DFT results

According to DFT-LDA, the (001) facet of RbBeF₃ (P2₁2₁2₁) (6.3 Å thin film) has an IP of 7.11 eV.
At the r2SCAN meta-GGA level, the (110) facet of LiMgPtSb (F4̄3m) (6.9 Å thin film) shows a surface energy of 0.51 J/m^2.
According to r²SCAN+SOC, the (110) facet of MoCu₄ (I4/mmm) (3.6 Å thin film) (remark: doubtful: it includes the strain energy of another functional's geometry) has a surface energy of 1.90 J/m^2.
According to r2SCAN meta-GGA, a Se_Te center (next to 3 Ca and 3 Y) in CaY₂Te₃ (P3̄m1) (site fraction 1/27) has a density of electronic states g(E) within roughly 0.4 eV on either side of the Fermi level of 0.383 states/eV per atom.
At the r²SCAN+D3(BJ)-ATM level, K₆O₂Se (P3̄1m) shows a formation enthalpy of -1.19 eV per atom.
At the HSE06 hybrid DFT level, a V_S⁰ center (next to 3 Zr) in ZrMoS₂Te₂ (P3m1) (24-atom host supercell, chemical potentials taken from the elemental phases) (remark: doubtful: it includes the strain energy of another functional's geometry) shows an E_form of 3.06 eV.
At the rVV10 level, a two-dimensional structure of CrMnSe₄ (P2/m) (2L) shows a WF of 5.62 eV.
At the r2SCAN meta-GGA level, a Ni_Zn center in La₂Rh₄ZnGa₃ (P4̄m2) (site fraction 1/4) shows a density of electronic states g(E) within roughly 0.4 eV on either side of the Fermi level of 0.514 states/eV per atom.
At the r2SCAN meta-GGA level, Mn₃Fe₆Co₂Ni₄ (P1̄) (remark: doubtful) shows a formation enthalpy of 0.07 eV per atom.
According to DFT-LDA, the (100) facet of RbO₂F₂ (C2/m) (13.3 Å thin film) has a WF of 6.18 eV.
According to MS-PBEl, a (110)-oriented film of LiCl (thickness ≈ 12 Å) has an IP of 5.99 eV.
At the HSE06 hybrid DFT level, TiTa₂Te₄ (C2/m) shows a highest spin moment of any atom of 1.257 Bohr magnetons.
At the r²SCAN+rVV10 level, Pt substituting for Co in Nb2CoSi2 (C2/m) (1 in 6) shows a substitutional energy of -0.08 eV.
At the r²SCAN+D3(BJ)-ATM level, the (112̄0) facet of Na₂Li₂SrP₂ (R3̄m) (8.8 Å thin film) shows an IP of 3.57 eV.
According to DFT (PBEsol), the (100) surface of Sc3NiZn2 (Cmmm) (11.6 Å film) has a density of electronic states g(E) within roughly 0.2 eV on either side of the Fermi level of 0.825 states/eV per atom.
According to r2SCAN meta-GGA, a neutral Fe-on-Zn antisite in WFe4Zn (F-43m) (24-atom cell, from the pure elements) has an E_form of -0.16 eV.